Computed values

Compound  Symmetry  Method  Result
Li2NiO8P2Sn  P21/m  r2SCAN+U  nickel 3d occupation number per atom 8.2; centroid of the occupied Ni 3d PDOS (E_VBM = 0) -3.50 eV; tin 5s occupation number per atom 1.8; centroid of the occupied Sn 5s PDOS (E_VBM = 0) -3.61 eV; tin 5p occupation number per atom 1.0; centroid of the occupied Sn 5p PDOS (E_VBM = 0) -4.33 eV
V3MnRu2  P4/mmm  r²SCAN  vanadium 3d occupation number per atom 3.8; occupied V 3d band centre relative to E_F -2.53 eV; manganese 3d occupation number per atom 5.8; occupied Mn 3d band centre relative to E_F -2.67 eV; ruthenium 4d occupation number per atom 7.3; occupied Ru 4d band centre relative to E_F -3.51 eV
Cu2HfNbSi4  P4mm  r²SCAN  hafnium 5d occupation number per atom 3.5; occupied Hf 5d band centre relative to E_F -2.79 eV; niobium 4d occupation number per atom 4.6; occupied Nb 4d band centre relative to E_F -2.87 eV; copper 3d occupation number per atom 9.7; occupied Cu 3d band centre relative to E_F -3.89 eV
Ba2O6SrU  P21/c  r²SCAN  oxygen 2p occupation number per atom 4.9; centroid of the occupied O 2p PDOS (E_VBM = 0) -1.51 eV
NiAu6Zn5  Immm  r²SCAN  nickel 3d occupation number per atom 9.0; occupied Ni 3d band centre relative to E_F -1.07 eV; gold 5d occupation number per atom 9.8; occupied Au 5d band centre relative to E_F -5.08 eV; zinc 3d occupation number per atom 10; occupied Zn 3d band centre relative to E_F -7.90 eV
Ba2Ca2BiAsO  I4mm  r2SCAN+rVV10  barium 5p occupation number per atom 6.0; centroid of the occupied Ba 5p PDOS (E_VBM = 0) -13.40 eV; bismuth 6s occupation number per atom 1.8; centroid of the occupied Bi 6s PDOS (E_VBM = 0) -9.76 eV; bismuth 6p occupation number per atom 4.9; centroid of the occupied Bi 6p PDOS (E_VBM = 0) -1.23 eV
AuNi2PtSc4  R-3m  r²SCAN  gold 5d occupation number per atom 9.5; occupied Au 5d band centre relative to E_F -5.58 eV
AuCr2V3  P4/mmm  r²SCAN  vanadium 3d occupation number per atom 3.9; occupied V 3d band centre relative to E_F -1.70 eV; chromium 3d occupation number per atom 5.2; occupied Cr 3d band centre relative to E_F -1.82 eV; gold 5d occupation number per atom 9.6; occupied Au 5d band centre relative to E_F -5.54 eV
Ga3LaZr  Cmcm  r²SCAN  lanthanum 5d occupation number per atom 2.1; occupied La 5d band centre relative to E_F -1.98 eV; lanthanum 4f occupation number per atom 0.1; occupied La 4f band centre relative to E_F -1.54 eV; zirconium 4d occupation number per atom 2.9; occupied Zr 4d band centre relative to E_F -1.45 eV
BiOF  P21/c  r²SCAN  bismuth 6s occupation number per atom 1.8; centroid of the occupied Bi 6s PDOS (E_VBM = 0) -7.76 eV; bismuth 6p occupation number per atom 1.2; centroid of the occupied Bi 6p PDOS (E_VBM = 0) -3.54 eV; oxygen 2p occupation number per atom 5.0; centroid of the occupied O 2p PDOS (E_VBM = 0) -2.20 eV
Ce2Rb2Se5  Cmce  r2SCAN+rVV10  rubidium 4p occupation number per atom 6.0; centroid of the occupied Rb 4p PDOS (E_VBM = 0) -10.70 eV; cerium 5d occupation number per atom 2.1; cerium 4f occupation number per atom 1.1; centroid of the occupied Ce 4f PDOS (E_VBM = 0) -0.92 eV; selenium 4p occupation number per atom 4.6
BiClCrO4  C2/m  r²SCAN  bismuth 6s occupation number per atom 1.8; centroid of the occupied Bi 6s PDOS (E_VBM = 0) -7.98 eV; bismuth 6p occupation number per atom 1.2; centroid of the occupied Bi 6p PDOS (E_VBM = 0) -3.76 eV; chromium 3d occupation number per atom 3.9; centroid of the occupied Cr 3d PDOS (E_VBM = 0) -3.93 eV